Q: What does mBEEF give for the (100) ordered HgSe0.5Te0.5 surface in Pmn2_1, orthorhombic (4.5 Å film)?
A: The calculated lowest direct bandgap is 1.330 eV.

Task: estimate the PBEsol result for the (010) CsPdBr3 surface in C2/m, monoclinic (16.1 Å film).
Answer: CBM depth below vacuum 4.7 eV

Task: estimate the rVV10 result for a sheet of Mo3VSe7Te in Cm, monoclinic (1 layer).
Answer: energy of cleavage 0.5 J m-2

Task: estimate the r2SCAN+SOC result for the (010) UReB4 surface in Cmmm, orthorhombic (13.9 Å film) (remark: doubtful: it includes the strain energy of another functional's geometry).
Answer: γ_surf 2.8 J m-2

Q: What does r²SCAN give for GaI2 in C2, monoclinic?
A: The calculated widest band gap in the vicinity of the Fermi level is 2.799 eV and the calculated energy separation between the highest filled and lowest empty states is 2.799 eV.

Task: estimate the LDA result for Ga2TeSe in C2/m.
Answer: effective mass of electrons 0.12 m_0

Task: estimate the r²SCAN result for the (100) surface of Zr2WSi2 in P4/mbm (13.3 Å film).
Answer: γ_surf 2.6 J m-2

Task: estimate the r²SCAN result for LaAl3S6 in R3 (remark: doubtful: the cell and its end members may not have kept one structure).
Answer: mixing energy relative to La2S3 and Al2S3 in the R-3c structure 90.00 meV atom⁻¹

Task: estimate the PBEsol result for a neutral Sc vacancy in Sc2MoAl3 in R-3m (24-atom cell).
Answer: electronic density of states near the Fermi level (within about 0.4 eV) 0.733 states/eV per atom

Task: estimate the HSE06 result for the (010) surface of RbVCl6 in C2/m (13.8 Å film).
Answer: calculated electronic band gap 2.0 eV

Task: estimate the r²SCAN result for the (110) Y2ZrSb3 surface in I4/mmm, tetragonal (12.0 Å film).
Answer: γ_surf 0.5 J m-2

Task: estimate the r2SCAN+rVV10 result for the (001) Rh3Ni2CuAl6 surface in C2/m, monoclinic (12.4 Å film).
Answer: electronic density of states near the Fermi level (within about 0.2 eV) 0.445 states/eV per atom

Q: What does r²SCAN give for the (110) surface of La2RhSn4 in Amm2 (6.5 Å film)?
A: The CBM depth below vacuum is 3.7 eV.

Q: What does HSE06 give for Au-site Zn (ZnAu) (next to 9 Au and 3 Cu) in Au5Cu in P-62m, hexagonal (1 in 30) (remark: doubtful)?
A: The energy of substitution is -0.7 eV.

Q: What does SevenNet-l3i5 (machine-learned potential) give for the (101) surface of Sr5AgZn4 in P4/mmm (7.5 Å film)?
A: The γ_surf is 0.3 J m-2.

Task: estimate the PBEsol result for Ta4Mo3 in R-3m, rhombohedral.
Answer: electronic density of states near the Fermi level (within about 0.4 eV) 0.777 states/eV per atom